DFT (PBEsol) run on tetragonal ordered In0.2Ga0.8Bi in No. 119, in the InGa4Sb5 lattice (remark: without LO-TO splitting) finished: highest zone-center phonon = 209 cm⁻¹